First-principles data

The reaction N-H* + TiI4 → N-TiI3* + HI on amorphous Si3N4 surface with 4.3 NH2 nm⁻² and 4.3 NH nm⁻² (1.16 nm² surface unit cell, gas-phase pressure of 10 Pa) was studied in transition-state theory on r²SCAN+rVV10 (remark: this method missed its lab check on sticking probabilities; its edge-sharing tetrahedra may be unusually reactive; one patch of a glass that a learned potential made; other bonds change too; the adsorbed by-product has given its proton to another atom; the slab has a lower form), where its log₁₀ of the net reaction rate per surface site (s⁻¹) at 150 °C, side reactions ignored equals 4.0, its log₁₀ of the net reaction rate per surface site (s⁻¹) at 250 °C, side reactions ignored equals 3.8, its log₁₀ of the net reaction rate per surface site (s⁻¹) at 350 °C, side reactions ignored equals 3.1 and its log₁₀ of the net reaction rate per surface site (s⁻¹) at 450 °C, side reactions ignored equals 2.4.
Within transition-state theory on r²SCAN+rVV10, the reaction [C6H4N3]* + Ru(EtCp)2 → EtCp* + [C6H4N3]Ru(EtCp) (Ru(EtCp)2 = bis(ethylcyclopentadienyl)ruthenium) at a full inhibitor layer of benzotriazole (bound by benzotriazole + OH* → C6H4N3* + H2O; 2.1 per nm²), less one molecule per cell, on OH-terminated amorphous SiO2 (4.1 OH nm⁻²) (1.45 nm² surface unit cell, gas-phase pressure of 10 Pa) (remark: not checked against measurements; from a constrained structure, not a true saddle; one patch of a glass that a learned potential made; the reference layer relaxed to a lower form; the separated products may be too high; the slab has a lower form; with estimated vibrations) is found to have a log₁₀ of the net reaction rate per surface site (s⁻¹) at 150 °C, side reactions ignored of -29.4, a log₁₀ of the net reaction rate per surface site (s⁻¹) at 250 °C, side reactions ignored of -23.2 and a log₁₀ of the net reaction rate per surface site (s⁻¹) at 350 °C, side reactions ignored of -18.9.
The reaction [C4H9S]* + HfCp2Cl2 → Cl* + [C4H9S]Hf(C5H5)2Cl (HfCp2Cl2 = dichlorobis(cyclopentadienyl)hafnium) at a full inhibitor layer of butanethiol (bound by BuSH → C4H9S* + ½ H2; 5.7 per nm²), less one molecule per cell, on Ru (0001), bare (1.57 nm² surface unit cell, gas-phase pressure of 10 Pa) was studied in transition-state theory on optB88-vdW//r²SCAN+rVV10 (remark: not checked against measurements; a higher saddle may lie on the way; from a constrained structure, not a true saddle; with estimated vibrations), where its log₁₀ of the net reaction rate per surface site (s⁻¹) at 150 °C, side reactions ignored equals -30.8, its log₁₀ of the net reaction rate per surface site (s⁻¹) at 250 °C, side reactions ignored equals -25.4 and its log₁₀ of the net reaction rate per surface site (s⁻¹) at 350 °C, side reactions ignored equals -21.6.
The reaction O-H* + Ru(chd)(CO)3 → O-Ru(CO)3(chd·H)* (Ru(chd)(CO)3 = tricarbonyl(1,3-cyclohexadiene)ruthenium) on OH-terminated amorphous HfO2 (6.7 OH nm⁻²) (1.19 nm² surface unit cell, gas-phase pressure of 10 Pa) was studied in transition-state theory on rev-vdW-DF2//r²SCAN+rVV10 (remark: this method missed its lab check on sticking probabilities; a lower path may exist; includes a surface proton's move; one patch of a glass that a learned potential made; the product can fall back, so it assumes a further step that takes 1 s; with estimated vibrations), where its log₁₀ of the net reaction rate per surface site (s⁻¹) at 150 °C, side reactions ignored equals -24.1, its log₁₀ of the net reaction rate per surface site (s⁻¹) at 250 °C, side reactions ignored equals -22.2, its log₁₀ of the net reaction rate per surface site (s⁻¹) at 350 °C, side reactions ignored equals -20.9 and its log₁₀ of the net reaction rate per surface site (s⁻¹) at 450 °C, side reactions ignored equals -20.0.
The reaction [C6H6N]* + W(CO)6 → [C6H6N]W(CO)5* + CO at a full inhibitor layer of aniline (bound by aniline + OH* → C6H6N* + H2O; 4.5 per nm²), less one molecule per cell, on OH-terminated amorphous Al2O3 (7.2 OH nm⁻²) (1.11 nm² surface unit cell, gas-phase pressure of 10 Pa) was studied in transition-state theory on optB88-vdW//r²SCAN+rVV10 (remark: not checked against measurements; one patch of a glass that a learned potential made; the slab has a lower form; with estimated vibrations), where its log₁₀ of the net reaction rate per surface site (s⁻¹) at 150 °C, side reactions ignored equals -15.7, its log₁₀ of the net reaction rate per surface site (s⁻¹) at 250 °C, side reactions ignored equals -12.8 and its log₁₀ of the net reaction rate per surface site (s⁻¹) at 350 °C, side reactions ignored equals -10.9.
Within transition-state theory on r²SCAN+rVV10, the reaction Hf(NEtMe)4 → Hf(NEtMe)3* + NEtMe* (Hf(NEtMe)4 = tetrakis(ethylmethylamido)hafnium) at a full inhibitor layer of 3-hexyne (bound by hexyne → C6H9* + ½ H2; 3.4 per nm²) on W (110), bare (1.48 nm² surface unit cell, gas-phase pressure of 10 Pa) (remark: not checked against measurements; from a constrained structure, not a true saddle; the final products' energy is unknown; with estimated vibrations) is found to have a log₁₀ of the net reaction rate per surface site (s⁻¹) at 150 °C, side reactions ignored of -65.3, a log₁₀ of the net reaction rate per surface site (s⁻¹) at 250 °C, side reactions ignored of -54.2 and a log₁₀ of the net reaction rate per surface site (s⁻¹) at 350 °C, side reactions ignored of -46.6.
Within transition-state theory on optB88-vdW//r²SCAN+rVV10, the reaction MoCp2H2 → MoH(C5H5)2* + H* (MoCp2H2 = bis(cyclopentadienyl)dihydridomolybdenum) at a full inhibitor layer of bis(dimethylamino)dimethylsilane (bound by SiMe2(NMe2)2 → SiC6H17N2* + ½ H2; 2.0 per nm²), less one molecule per cell, on Mo (110), bare (1.54 nm² surface unit cell, gas-phase pressure of 10 Pa) (remark: not checked against measurements; with estimated vibrations) is found to have a log₁₀ of the net reaction rate per surface site (s⁻¹) at 150 °C, side reactions ignored of 4.2, a log₁₀ of the net reaction rate per surface site (s⁻¹) at 250 °C, side reactions ignored of 4.2 and a log₁₀ of the net reaction rate per surface site (s⁻¹) at 350 °C, side reactions ignored of 4.1.
Within transition-state theory on optB88-vdW//r²SCAN+rVV10, the reaction O-H* + MoCp2H2 → O-MoH2(C5H5)* + CpH (MoCp2H2 = bis(cyclopentadienyl)dihydridomolybdenum) on OH-terminated amorphous TiO2 (4.1 OH nm⁻²) (1.46 nm² surface unit cell, gas-phase pressure of 10 Pa) (remark: r2SCAN+rVV10 missed its lab check on sticking probabilities; a lower path may exist; one patch of a glass that a learned potential made; with estimated vibrations) is found to have a log₁₀ of the net reaction rate per surface site (s⁻¹) at 150 °C, side reactions ignored of -4.3, a log₁₀ of the net reaction rate per surface site (s⁻¹) at 250 °C, side reactions ignored of -1.3, a log₁₀ of the net reaction rate per surface site (s⁻¹) at 350 °C, side reactions ignored of -0.9 and a log₁₀ of the net reaction rate per surface site (s⁻¹) at 450 °C, side reactions ignored of -1.0.
Within transition-state theory on r²SCAN+rVV10, the reaction AlMe2(OiPr) → AlMe2* + OiPr* (AlMe2(OiPr) = isopropoxodimethylaluminium) on bare TiN(100) (1.16 nm² cell, gas at 10 Pa) (remark: this method missed its lab check on sticking probabilities; a structure isn't fully relaxed; the product can fall back, so it assumes a further step that takes 1 s; with estimated vibrations) is found to have a log₁₀ of the net reaction rate per surface site (s⁻¹) at 150 °C, side reactions ignored of -17.9, a log₁₀ of the net reaction rate per surface site (s⁻¹) at 250 °C, side reactions ignored of -14.6, a log₁₀ of the net reaction rate per surface site (s⁻¹) at 350 °C, side reactions ignored of -12.4 and a log₁₀ of the net reaction rate per surface site (s⁻¹) at 450 °C, side reactions ignored of -10.8.